Simulation summary

compound	symmetry	case	functional	remark	result
Li3Cu2P2	R-3m	-	r²SCAN	-	mass per unit volume 3.47 g/cm³; formation energy with respect to competing phases 32 meV/atom; atomisation energy per atom 3.30 eV/atom; electronic DOS g(EF) 0.18 per eV per atom
Ca3MgCd4Zn2	P4/mbm	wavelength: 633, thickness: 10	GGA-PBEsol	-	CIELAB b* 4; CIE 1976 a,b chroma 4; solar absorption efficiency of a flat surface 30 %; luminous transmittance in daylight (10 nm film) 26 %; bandwidth of hyperbolic dispersion 0.00 eV; reflectance difference between polarizations at 633 nm 6 points
LiZrRuSn	F-43m	-	r²SCAN	-	cell volume per atom 16.8 Å3/atom
AgPb2SeI3	P3m1	-	PBE0	-	calculated minimum direct band gap 2.37 eV; mass per unit volume 6.09 g/cm³
SrLa2Sc2O7	I4/mmm	-	r²SCAN	-	magnetization M 0.00 μB per atom
HfZnAs2	P3m1	-	HSE	-	calculated band gap 0.00 eV
Ag2IrCl6	R-3	-	vdW-DF3-opt2	-	cell volume per atom 22.1 Å3/atom
Zr2IrCu	Fm-3m	-	GGA-PBE	-	magnetization M 0.00 μB per atom
KLi6I7	Cmc2_1	-	r2SCAN+rVV10	without LO-TO splitting	top zone-centre optical mode 333 cm⁻¹
KInO2	R-3m	-	optB86b-vdW	-	cell volume per atom 14.6 Å3/atom
Ba4HfSn3O12	Im-3m	-	r²SCAN	-	mass per unit volume 7.46 g/cm³; formation energy with respect to competing phases -1 meV/atom; atomisation energy per atom 5.69 eV/atom
BaZn2O3	Cmc2_1	-	r²SCAN	-	max. k_t² 2.7 %; d33,max 10.6 pC/N; e33,max 0.65 C/m²; maximum effective transverse piezoelectric coefficient e31,f 1.11 C/m²; highest longitudinal piezoelectric g constant 83.1 mV m/N; (e31,f²/ε)_max 10.6 GPa
Sr5Hg7Ti12O36	Immm	-	r²SCAN	-	cell volume per atom 11.6 Å3/atom
RbGaSbH	P3m1	-	r²SCAN	-	electronic contribution to the dielectric constant from r2SCAN 8.14
Y2MgCu2	P4/mbm	-	r²SCAN	-	plasmonic figure of merit −ε′/ε″ at 250 nm 0.00; reflectance R at λ = 250 nm 31 %; luminous transmittance in daylight (10 nm film) 36 %
Sr3Pd2	P4/mbm	-	r²SCAN	-	cell volume per atom 30.1 Å3/atom
KCuS2	Cmcm	-	HSE	-	calculated minimum direct band gap 1.88 eV
NaAlWO5	Cc	-	GGA-PBEsol	-	mass per unit volume 5.20 g/cm³
Ti2B2O	P-6m2	compare: mixture	GGA-PBEsol	-	V0 (PBEsol) 8.91 Å3/atom; PBEsol formation energy -1.690 eV/atom
RbB2F7	P-1	-	r2SCAN+rVV10	-	mass per unit volume 3.02 g/cm³; formation energy with respect to competing phases 2 meV/atom; atomisation energy per atom 5.14 eV/atom
SrBi2O4	C2/m	-	r2SCAN+rVV10, averaged at 300 K	-	average hole effective mass 2.24 mₑ
B2 IrAl	Pm-3m	-	r²SCAN	-	cell volume per atom 13.4 Å3/atom
YZnGe	P-6m2	-	linear response in PBEsol	-	electron-phonon coupling constant 0.59
ordered ReSe0.5S1.5	P-1	-	r²SCAN	-	mass per unit volume 7.51 g/cm³; formation energy with respect to competing phases 13 meV/atom; atomisation energy per atom 5.02 eV/atom
Rb3CuS2	R-3c	-	r2SCAN+rVV10	-	main component Vzz of the copper EFG tensor -11.18 10²¹ V/m²; ηQ(Cu) 0.00; ν_NQR(⁶³Cu) 29.74 MHz; CQ(⁶³Cu) 59.48 MHz
Zn4PdO5	P4_2/mmc	-	r²SCAN	-	cell volume per atom 12.0 Å3/atom
CsCo2As2	I4/mmm	-	r²SCAN	-	minimum plasma frequency over all directions 1.17 eV; free-carrier plasma frequency along the direction where it is highest 3.61 eV; r.m.s. velocity on the Fermi surface 4.68 10⁵ m/s; resistivity scaling figure of merit ρ0 × λ 25.9 10⁻¹⁶ Ω m²; ρλ along the best axis 18.2 10⁻¹⁶ Ω m²; product of bulk resistivity and mean free path along the least favourable axis 176.2 10⁻¹⁶ Ω m²
KSn3SbTe5	R3m	-	HSE	-	calculated minimum direct band gap 0.34 eV
elpasolite-type K2NaGaF6	Fm-3m	-	HSE	-	calculated minimum direct band gap 8.83 eV
TlScMo2O8	P-3m1	-	r2SCAN+rVV10	-	magnetization M 0.00 μB per atom
Te3SeO8	P2_1	-	HSE06+D3	-	magnetization M 0.00 μB per atom
HfTa10O25	P-4m2	-	r²SCAN	-	enthalpy of formation -3.00 eV/atom